Computed values

## Pd$_{2}$C in R-3m, rhombohedral
DFT-r2SCAN results
computed band gap E$_{g}$: 0.00 eV

## CdMn$_{2}$UO$_{6}$ in P-1, triclinic
r2SCAN+U results
G-modulus: 34 GPa
modulus of elasticity: 92 GPa